First-principles data

Crystal & System & Theory & Remark & Transition level above valence band of amorphous In3GaZn2O8 (+2/+1) [eV] & Transition level above valence band of amorphous In3GaZn2O8 (+1/0) [eV] & Transition level above valence band of amorphous In3GaZn2O8 (0/-1) [eV] \\
\hline
O-site C with added H close to the a-HfO2/a-In3GaZn2O8 interface & a-In3GaZn2O8 side of interface 1, d = 0.5 Å & TASK & one site in one model; a metastable level in HSE06; the glass itself may hold the carrier; the same calculation in HSE06 missed its lab check & 1.26 & 1.19 & 1.14 \\